Simulation summary

Q: What does r²SCAN+U give for Rb₃UF₇ (Cm, no. 8)?
A: The electron occupation of the 2p subshell per fluorine atom is 5.6 and the centre of gravity of the occupied F 2p states with respect to the top of the valence band is -4.46 eV.

Q: What does r²SCAN give for La₃YTi₄O₁₄ (R3̄m, no. 166)?
A: The electron occupation of the 3d subshell per titanium atom is 1.9, the centre of gravity of the occupied Ti 3d states with respect to the top of the valence band is -2.82 eV, the electron occupation of the 2p subshell per oxygen atom is 4.8 and the centre of gravity of the occupied O 2p states with respect to the top of the valence band is -1.99 eV.

Task: estimate the r²SCAN result for MoO3 (P63/m).
Answer: electron occupation of the 4d subshell per molybdenum atom 3.4, centre of gravity of the occupied Mo 4d states with respect to the top of the valence band -3.74 eV, electron occupation of the 2p subshell per oxygen atom 4.6 and centre of gravity of the occupied O 2p states with respect to the top of the valence band -2.23 eV

Task: estimate the r²SCAN+rVV10 result for Ca₅SnSe₆ (C2/m, no. 12).
Answer: electron occupation of the 5s subshell per tin atom 1.9, centre of gravity of the occupied Sn 5s states with respect to the top of the valence band -5.04 eV, electron occupation of the 5p subshell per tin atom 1.7, electron occupation of the 4p subshell per selenium atom 5.3 and centre of gravity of the occupied Se 4p states with respect to the top of the valence band -2.15 eV

Task: estimate the r²SCAN result for BaRh (Cmcm, no. 63).
Answer: electron occupation of the 5p subshell per barium atom 6.0, barium 5p band centre (filled states only, Fermi level at zero) -13.76 eV, electron occupation of the 4d subshell per rhodium atom 8.6 and rhodium 4d band centre (filled states only, Fermi level at zero) -2.05 eV

Q: What does r²SCAN+rVV10 give for C₃₂H₃₀N₄O₁₀ (P1̄, no. 2)?
A: The electron occupation of the 2p subshell per nitrogen atom is 3.6 and the centre of gravity of the occupied N 2p states with respect to the top of the valence band is -3.73 eV.

Task: estimate the r²SCAN result for Sc₂PdGa₉ (P4/mmm, no. 123).
Answer: electron occupation of the 4p subshell per gallium atom 2.0 and gallium 4p band centre (filled states only, Fermi level at zero) -4.19 eV

Task: estimate the r²SCAN result for ScPd₂Al₄ (Pnma, no. 62).
Answer: electron occupation of the 3d subshell per scandium atom 1.9, scandium 3d band centre (filled states only, Fermi level at zero) -1.82 eV, electron occupation of the 4d subshell per palladium atom 9.3, palladium 4d band centre (filled states only, Fermi level at zero) -4.30 eV, electron occupation of the 3p subshell per aluminum atom 2.2 and aluminum 3p band centre (filled states only, Fermi level at zero) -3.42 eV

Task: estimate the r²SCAN+rVV10 result for DyCdInCl₆ (P3̄1c, no. 163).
Answer: electron occupation of the 5d subshell per dysprosium atom 1.6, electron occupation of the 4d subshell per cadmium atom 10, centre of gravity of the occupied Cd 4d states with respect to the top of the valence band -7.83 eV, electron occupation of the 5s subshell per indium atom 2.0, centre of gravity of the occupied In 5s states with respect to the top of the valence band -1.71 eV and electron occupation of the 5p subshell per indium atom 0.7

Q: What does r²SCAN give for ZrCoRhZn (F4̄3m, no. 216)?
A: The electron occupation of the 4d subshell per zirconium atom is 3.2, the zirconium 4d band centre (filled states only, Fermi level at zero) is -2.61 eV, the electron occupation of the 3d subshell per cobalt atom is 7.9, the cobalt 3d band centre (filled states only, Fermi level at zero) is -1.73 eV, the electron occupation of the 4d subshell per rhodium atom is 8.4 and the rhodium 4d band centre (filled states only, Fermi level at zero) is -2.78 eV.

Q: What does r²SCAN+rVV10 give for CsCu₂IBrCl (P2₁/m, no. 11)?
A: The electron occupation of the 5p subshell per cesium atom is 6.0, the centre of gravity of the occupied Cs 5p states with respect to the top of the valence band is -8.33 eV, the electron occupation of the 3d subshell per copper atom is 9.9, the centre of gravity of the occupied Cu 3d states with respect to the top of the valence band is -1.32 eV, the electron occupation of the 5p subshell per iodine atom is 5.4 and the centre of gravity of the occupied I 5p states with respect to the top of the valence band is -3.57 eV.

Task: estimate the r²SCAN+rVV10 result for C₄H₄Br₂O₂ (Pbca, no. 61).
Answer: electron occupation of the 2p subshell per carbon atom 2.4, centre of gravity of the occupied C 2p states with respect to the top of the valence band -5.57 eV, electron occupation of the 1s subshell per hydrogen atom 0.6, centre of gravity of the occupied H 1s states with respect to the top of the valence band -5.68 eV, electron occupation of the 2p subshell per oxygen atom 4.5 and centre of gravity of the occupied O 2p states with respect to the top of the valence band -3.93 eV

Task: estimate the r²SCAN result for Gd₂AuGe (Amm2, no. 38).
Answer: electron occupation of the 4s subshell per germanium atom 1.4, germanium 4s band centre (filled states only, Fermi level at zero) -8.35 eV, electron occupation of the 4p subshell per germanium atom 3.2 and germanium 4p band centre (filled states only, Fermi level at zero) -2.02 eV

Q: What does r²SCAN give for BaSrPdO3 (C2/m)?
A: The electron occupation of the 5p subshell per barium atom is 5.9, the centre of gravity of the occupied Ba 5p states with respect to the top of the valence band is -11.69 eV, the electron occupation of the 4d subshell per palladium atom is 8.6, the centre of gravity of the occupied Pd 4d states with respect to the top of the valence band is -2.66 eV, the electron occupation of the 2p subshell per oxygen atom is 5.2 and the centre of gravity of the occupied O 2p states with respect to the top of the valence band is -2.61 eV.

Task: estimate the r²SCAN+rVV10 result for C13H9N3O2 (P21).
Answer: electron occupation of the 2p subshell per nitrogen atom 2.7 and centre of gravity of the occupied N 2p states with respect to the top of the valence band -5.96 eV

Q: What does r²SCAN+U give for nickel cobalt cyclotetraphosphate (C2/c, no. 15)?
A: The electron occupation of the 3d subshell per nickel atom is 8.2, the centre of gravity of the occupied Ni 3d states with respect to the top of the valence band is -2.48 eV, the electron occupation of the 3d subshell per cobalt atom is 7.1, the centre of gravity of the occupied Co 3d states with respect to the top of the valence band is -2.09 eV, the electron occupation of the 3p subshell per phosphorus atom is 1.1 and the centre of gravity of the occupied P 3p states with respect to the top of the valence band is -6.48 eV.

Q: What does r²SCAN give for Sr₂CuTe₂F₂ (P4̄m2, no. 115)?
A: The electron occupation of the 3d subshell per copper atom is 9.7, the copper 3d band centre (filled states only, Fermi level at zero) is -2.34 eV, the electron occupation of the 5s subshell per tellurium atom is 1.8, the tellurium 5s band centre (filled states only, Fermi level at zero) is -10.60 eV, the electron occupation of the 5p subshell per tellurium atom is 5.0 and the tellurium 5p band centre (filled states only, Fermi level at zero) is -2.01 eV.

Task: estimate the r²SCAN result for Zr6Ga3C2N (C2/m).
Answer: electron occupation of the 2p subshell per carbon atom 3.2, carbon 2p band centre (filled states only, Fermi level at zero) -3.53 eV, electron occupation of the 2p subshell per nitrogen atom 4.1 and nitrogen 2p band centre (filled states only, Fermi level at zero) -5.02 eV

Task: estimate the r²SCAN result for Mg4RhPt2 (R-3m).
Answer: electron occupation of the 4d subshell per rhodium atom 8.9, rhodium 4d band centre (filled states only, Fermi level at zero) -1.76 eV, electron occupation of the 5d subshell per platinum atom 9.5 and platinum 5d band centre (filled states only, Fermi level at zero) -3.16 eV

Task: estimate the r²SCAN result for Zr₄ZnAs (P4/mcc, no. 124).
Answer: electron occupation of the 4p subshell per arsenic atom 3.6 and arsenic 4p band centre (filled states only, Fermi level at zero) -4.12 eV

Q: What does r²SCAN+U give for thallium purple bronze TlMo₆O₁₇?
A: The electron occupation of the 2p subshell per oxygen atom is 4.7 and the oxygen 2p band centre (filled states only, Fermi level at zero) is -4.74 eV.

Q: What does r²SCAN give for PtAlTaO₆ (P4₂nm, no. 102)?
A: The electron occupation of the 2p subshell per oxygen atom is 5.0 and the centre of gravity of the occupied O 2p states with respect to the top of the valence band is -3.70 eV.

Task: estimate the r²SCAN result for Ag₂CuGaF₆ (P2₁/c, no. 14).
Answer: electron occupation of the 4p subshell per gallium atom 0.6, gallium 4p band centre (filled states only, Fermi level at zero) -7.87 eV, electron occupation of the 2p subshell per fluorine atom 5.6 and fluorine 2p band centre (filled states only, Fermi level at zero) -6.58 eV

Task: estimate the r²SCAN result for PtAgAuZn (P4mm).
Answer: electron occupation of the 3d subshell per zinc atom 10 and zinc 3d band centre (filled states only, Fermi level at zero) -7.57 eV

Q: What does r²SCAN give for RuTeSe (Fdd2, no. 43)?
A: The electron occupation of the 4d subshell per ruthenium atom is 7.3, the centre of gravity of the occupied Ru 4d states with respect to the top of the valence band is -2.22 eV, the electron occupation of the 5s subshell per tellurium atom is 1.7, the centre of gravity of the occupied Te 5s states with respect to the top of the valence band is -12.02 eV, the electron occupation of the 5p subshell per tellurium atom is 3.9 and the centre of gravity of the occupied Te 5p states with respect to the top of the valence band is -3.92 eV.

Q: What does r²SCAN+rVV10 give for Nb₂PdSe₂S₄ (C2/m, no. 12)?
A: The electron occupation of the 4d subshell per palladium atom is 8.8, the palladium 4d band centre (filled states only, Fermi level at zero) is -3.51 eV, the electron occupation of the 4d subshell per niobium atom is 3.9, the electron occupation of the 4p subshell per selenium atom is 4.3, the selenium 4p band centre (filled states only, Fermi level at zero) is -2.93 eV and the electron occupation of the 3p subshell per sulfur atom is 4.4.

Q: What does r²SCAN give for Eu₂(CN₂)Br₂ (C2/m, no. 12)?
A: The electron occupation of the 5d subshell per europium atom is 0.9, the centre of gravity of the occupied Eu 5d states with respect to the top of the valence band is -5.65 eV, the electron occupation of the 4f subshell per europium atom is 7.0, the centre of gravity of the occupied Eu 4f states with respect to the top of the valence band is -0.18 eV, the electron occupation of the 2p subshell per carbon atom is 1.9 and the centre of gravity of the occupied C 2p states with respect to the top of the valence band is -7.60 eV.

Q: What does r²SCAN give for Ca₃Ni₂Ga₄ (C2/m, no. 12)?
A: The electron occupation of the 3d subshell per nickel atom is 8.9, the nickel 3d band centre (filled states only, Fermi level at zero) is -1.81 eV, the electron occupation of the 4s subshell per gallium atom is 1.4, the gallium 4s band centre (filled states only, Fermi level at zero) is -6.18 eV, the electron occupation of the 4p subshell per gallium atom is 2.7 and the gallium 4p band centre (filled states only, Fermi level at zero) is -2.06 eV.

Task: estimate the r²SCAN+rVV10 result for La₄SI₅ (C2/m, no. 12).
Answer: electron occupation of the 5d subshell per lanthanum atom 2.2, electron occupation of the 4f subshell per lanthanum atom 0.2, lanthanum 4f band centre (filled states only, Fermi level at zero) -2.62 eV, electron occupation of the 3p subshell per sulfur atom 4.2, sulfur 3p band centre (filled states only, Fermi level at zero) -5.00 eV and electron occupation of the 5p subshell per iodine atom 5.2

Task: estimate the r²SCAN result for KCaReH₉ (Pnma, no. 62).
Answer: electron occupation of the 3p subshell per potassium atom 6.0, potassium 3p band centre (filled states only, Fermi level at zero) -15.84 eV, electron occupation of the 5d subshell per rhenium atom 6.1, rhenium 5d band centre (filled states only, Fermi level at zero) -6.08 eV, electron occupation of the 1s subshell per hydrogen atom 1.2 and hydrogen 1s band centre (filled states only, Fermi level at zero) -6.29 eV

Task: estimate the r²SCAN+U+rVV10 result for (NH₄)₂VO(P₂O₇) (P4bm, no. 100).
Answer: electron occupation of the 2p subshell per nitrogen atom 4.2, centre of gravity of the occupied N 2p states with respect to the top of the valence band -8.19 eV, electron occupation of the 1s subshell per hydrogen atom 0.5, centre of gravity of the occupied H 1s states with respect to the top of the valence band -8.37 eV, electron occupation of the 3d subshell per vanadium atom 3.0 and centre of gravity of the occupied V 3d states with respect to the top of the valence band -3.40 eV

Task: estimate the r²SCAN+rVV10 result for PrH₂I (R3̄m, no. 166).
Answer: electron occupation of the 5d subshell per praseodymium atom 1.9, centre of gravity of the occupied Pr 5d states with respect to the top of the valence band -2.88 eV, electron occupation of the 1s subshell per hydrogen atom 1.2, centre of gravity of the occupied H 1s states with respect to the top of the valence band -3.07 eV, electron occupation of the 5p subshell per iodine atom 5.2 and centre of gravity of the occupied I 5p states with respect to the top of the valence band -2.35 eV